According to PBEsol, intermetallic Pt2Cu3Ga2 [R3m] (uniaxial strain ∥ [0001]: +1.5%) has a density of electronic states g(E) within roughly 0.2 eV on either side of the Fermi level of 0.407 states/eV per atom, a ΔE vs. the undeformed cell of 1.905 meV/atom and a uniaxial stress σ (positive in tension) of 3.011 GPa.

According to BLYP, intermetallic PtCuAl6 [P4/mmm] has a density of electronic states g(E) within roughly 0.2 eV on either side of the Fermi level of 0.352 states/eV per atom.

According to rMS-RPBEl, intermetallic Ti7Bi [I4/mmm] has a density of electronic states g(E) within roughly 0.2 eV on either side of the Fermi level of 1.235 states/eV per atom.

At the SG4 level, the copper aluminum antimonide CuAl6Sb2 [P-62m] (remark: doubtful) shows a density of electronic states g(E) within roughly 0.2 eV on either side of the Fermi level of 0.417 states/eV per atom.